{"formula": "Al3B4", "sg": "R-3m", "case": "spin-orbit: if heavy", "xc": "DFT-r2SCAN", "logarithmic average phonon frequency ω_log in r2SCAN, including any spin-orbit correction [meV]": 37.3, "clean-limit London penetration depth (r2SCAN, with any spin-orbit correction) [nm]": 28, "coherence length ξ of the defect-free superconductor from r2SCAN, with any correction for spin-orbit interaction [nm]": 501, "r2SCAN pairing gap variation over the Fermi surface, with spin-orbit correction if any [%]": 95, "electron–phonon coupling constant times mean square phonon energy (r2SCAN, including any spin–orbit correction) [meV²]": 1206}
{"formula": "LaRh3B2", "sg": "P6/mmm", "case": "spin-orbit: if heavy", "xc": "DFT-r2SCAN", "logarithmic average phonon frequency ω_log in r2SCAN, including any spin-orbit correction [meV]": 14.7, "clean-limit London penetration depth (r2SCAN, with any spin-orbit correction) [nm]": 52, "coherence length ξ of the defect-free superconductor from r2SCAN, with any correction for spin-orbit interaction [nm]": 63, "r2SCAN pairing gap variation over the Fermi surface, with spin-orbit correction if any [%]": 74, "electron–phonon coupling constant times mean square phonon energy (r2SCAN, including any spin–orbit correction) [meV²]": 530}
{"formula": "In3O2", "sg": "R-3m", "case": "spin-orbit: if heavy", "xc": "DFT-r2SCAN", "logarithmic average phonon frequency ω_log in r2SCAN, including any spin-orbit correction [meV]": 8.9, "clean-limit London penetration depth (r2SCAN, with any spin-orbit correction) [nm]": 41, "coherence length ξ of the defect-free superconductor from r2SCAN, with any correction for spin-orbit interaction [nm]": 695, "r2SCAN pairing gap variation over the Fermi surface, with spin-orbit correction if any [%]": 121, "electron–phonon coupling constant times mean square phonon energy (r2SCAN, including any spin–orbit correction) [meV²]": 156}
{"formula": "Ba7O6", "sg": "P-3m1", "case": "spin-orbit: if heavy", "xc": "DFT-r2SCAN", "logarithmic average phonon frequency ω_log in r2SCAN, including any spin-orbit correction [meV]": 14.3, "electron–phonon coupling constant times mean square phonon energy (r2SCAN, including any spin–orbit correction) [meV²]": 114}
{"formula": "Ca3B7C13", "sg": "Pmm2", "case": "spin-orbit: if heavy", "xc": "DFT-r2SCAN", "logarithmic average phonon frequency ω_log in r2SCAN, including any spin-orbit correction [meV]": 68.3, "clean-limit London penetration depth (r2SCAN, with any spin-orbit correction) [nm]": 116, "coherence length ξ of the defect-free superconductor from r2SCAN, with any correction for spin-orbit interaction [nm]": 8, "r2SCAN pairing gap variation over the Fermi surface, with spin-orbit correction if any [%]": 125, "electron–phonon coupling constant times mean square phonon energy (r2SCAN, including any spin–orbit correction) [meV²]": 7616}
{"formula": "Ti2AlO", "sg": "P63/mmc", "case": "spin-orbit: if heavy", "xc": "DFT-r2SCAN", "logarithmic average phonon frequency ω_log in r2SCAN, including any spin-orbit correction [meV]": 29.1, "clean-limit London penetration depth (r2SCAN, with any spin-orbit correction) [nm]": 82, "coherence length ξ of the defect-free superconductor from r2SCAN, with any correction for spin-orbit interaction [nm]": 200, "r2SCAN pairing gap variation over the Fermi surface, with spin-orbit correction if any [%]": 39, "electron–phonon coupling constant times mean square phonon energy (r2SCAN, including any spin–orbit correction) [meV²]": 537}
{"formula": "Ca3CdO", "sg": "Pm-3m", "case": "spin-orbit: if heavy", "xc": "DFT-r2SCAN", "logarithmic average phonon frequency ω_log in r2SCAN, including any spin-orbit correction [meV]": 12.2, "electron–phonon coupling constant times mean square phonon energy (r2SCAN, including any spin–orbit correction) [meV²]": 76}
{"formula": "TcGe", "sg": "P213", "case": "spin-orbit: if heavy", "xc": "DFT-r2SCAN", "logarithmic average phonon frequency ω_log in r2SCAN, including any spin-orbit correction [meV]": 17.3, "clean-limit London penetration depth (r2SCAN, with any spin-orbit correction) [nm]": 85, "coherence length ξ of the defect-free superconductor from r2SCAN, with any correction for spin-orbit interaction [nm]": 96, "r2SCAN pairing gap variation over the Fermi surface, with spin-orbit correction if any [%]": 31, "electron–phonon coupling constant times mean square phonon energy (r2SCAN, including any spin–orbit correction) [meV²]": 222}
{"formula": "LaRhSi", "sg": "P213", "case": "spin-orbit: if heavy", "xc": "DFT-r2SCAN", "logarithmic average phonon frequency ω_log in r2SCAN, including any spin-orbit correction [meV]": 11.9, "electron–phonon coupling constant times mean square phonon energy (r2SCAN, including any spin–orbit correction) [meV²]": 106}
{"formula": "Mg3B4", "sg": "R-3m", "case": "spin-orbit: if heavy", "xc": "DFT-r2SCAN", "logarithmic average phonon frequency ω_log in r2SCAN, including any spin-orbit correction [meV]": 58.3, "clean-limit London penetration depth (r2SCAN, with any spin-orbit correction) [nm]": 51, "coherence length ξ of the defect-free superconductor from r2SCAN, with any correction for spin-orbit interaction [nm]": 155, "r2SCAN pairing gap variation over the Fermi surface, with spin-orbit correction if any [%]": 319, "electron–phonon coupling constant times mean square phonon energy (r2SCAN, including any spin–orbit correction) [meV²]": 2181}
{"formula": "MoTc2Si", "sg": "P4/mmm", "case": "spin-orbit: if heavy", "xc": "DFT-r2SCAN", "logarithmic average phonon frequency ω_log in r2SCAN, including any spin-orbit correction [meV]": 18.5, "clean-limit London penetration depth (r2SCAN, with any spin-orbit correction) [nm]": 51, "coherence length ξ of the defect-free superconductor from r2SCAN, with any correction for spin-orbit interaction [nm]": 522, "r2SCAN pairing gap variation over the Fermi surface, with spin-orbit correction if any [%]": 121, "electron–phonon coupling constant times mean square phonon energy (r2SCAN, including any spin–orbit correction) [meV²]": 219}
{"formula": "Ca3YCuSi7", "sg": "P-6m2", "case": "spin-orbit: if heavy", "xc": "DFT-r2SCAN", "logarithmic average phonon frequency ω_log in r2SCAN, including any spin-orbit correction [meV]": 19.8, "clean-limit London penetration depth (r2SCAN, with any spin-orbit correction) [nm]": 75, "coherence length ξ of the defect-free superconductor from r2SCAN, with any correction for spin-orbit interaction [nm]": 75, "r2SCAN pairing gap variation over the Fermi surface, with spin-orbit correction if any [%]": 28, "electron–phonon coupling constant times mean square phonon energy (r2SCAN, including any spin–orbit correction) [meV²]": 510}
{"formula": "ZrNbCu", "sg": "P4/nmm", "case": "spin-orbit: if heavy", "xc": "DFT-r2SCAN", "logarithmic average phonon frequency ω_log in r2SCAN, including any spin-orbit correction [meV]": 15.5, "clean-limit London penetration depth (r2SCAN, with any spin-orbit correction) [nm]": 51, "coherence length ξ of the defect-free superconductor from r2SCAN, with any correction for spin-orbit interaction [nm]": 79, "r2SCAN pairing gap variation over the Fermi surface, with spin-orbit correction if any [%]": 63, "electron–phonon coupling constant times mean square phonon energy (r2SCAN, including any spin–orbit correction) [meV²]": 222}
{"formula": "Y2NbC2", "sg": "P-3m1", "case": "spin-orbit: if heavy", "xc": "DFT-r2SCAN", "logarithmic average phonon frequency ω_log in r2SCAN, including any spin-orbit correction [meV]": 19.4, "clean-limit London penetration depth (r2SCAN, with any spin-orbit correction) [nm]": 59, "coherence length ξ of the defect-free superconductor from r2SCAN, with any correction for spin-orbit interaction [nm]": 1562, "r2SCAN pairing gap variation over the Fermi surface, with spin-orbit correction if any [%]": 164, "electron–phonon coupling constant times mean square phonon energy (r2SCAN, including any spin–orbit correction) [meV²]": 389}
{"formula": "ScBeSi", "sg": "P63/mmc", "case": "spin-orbit: if heavy", "xc": "DFT-r2SCAN", "logarithmic average phonon frequency ω_log in r2SCAN, including any spin-orbit correction [meV]": 32.9, "electron–phonon coupling constant times mean square phonon energy (r2SCAN, including any spin–orbit correction) [meV²]": 456}
{"formula": "La6YCd", "sg": "R32", "case": "spin-orbit: if heavy", "xc": "DFT-r2SCAN", "logarithmic average phonon frequency ω_log in r2SCAN, including any spin-orbit correction [meV]": 6.4, "clean-limit London penetration depth (r2SCAN, with any spin-orbit correction) [nm]": 130, "clean-limit coherence length [nm]": 11, "r2SCAN pairing gap variation over the Fermi surface, with spin-orbit correction if any [%]": 18, "electron–phonon coupling constant times mean square phonon energy (r2SCAN, including any spin–orbit correction) [meV²]": 88}